HgPtO3 (space group Cmcm), at 4 GPa
functional: DFT (PBE)
cell volume per atom: 12 Å³ per atom

NbTaO5 (space group P21/m), -1.5% biaxial strain in the (001) plane
functional: DFT (PBEsol)
cell volume per atom: 14 Å³ per atom